First-principles data

Crystal  Space group  System  Theory  Remark  σn(T = 300 K) for direct multiphonon capture of an electron at a defect of charge -1 [cm²]  σn(T = 450 K) for direct multiphonon capture of an electron at a defect of charge -1 [cm²]  Direct multiphonon rate coefficient for electron capture at T = 300 K into the defect with initial charge q = -1 [cm³/s]  Eσ for electron capture near 300 K, initial charge state q = -1 [eV]
quartz (silicon dioxide)  P3221  lithium–nitrogen defect pair (Li_i–N_O), spin state with total moment 1 μB for defect charge -1 and 0 μB for defect charge -2, metastable form of the defect at charge -2  HSE06 + one-dimensional multiphonon theory  one charge is never the lowest (negative U); the pair isn't bound at some charges; the repulsion is overstated; such values missed their lab check badly, and real capture can be far faster  5.9e-24  1.3e-21  9.8e-17  0.39